When Ag4Cd2SiGeS4Se4 in Amm2 is calculated with PET-OMat-S (machine-learned potential), the formation energy referenced to the Fmm2 phases of Ag2CdSiS2Se2 and Ag2CdGeS2Se2 is 0.687 meV atom⁻¹.